Computed values

rubidium calcium carbonate fluoride (RbCa(CO3)F) in P-62m by r2SCAN => Pugh's ductility index (B/G) 2.15, compressional wave velocity 5.32 km/s, sound velocity vT (shear mode) 2.85 km/s, Debye velocity 3.18 km/s, Debye temperature θD 381 K, κL,min 0.99 W m⁻¹ K⁻¹
TaAgS3 in Cmcm by r2SCAN => ε1 at 633 nm 14, absorptive part ε2 of the complex permittivity for 633 nm light 5.0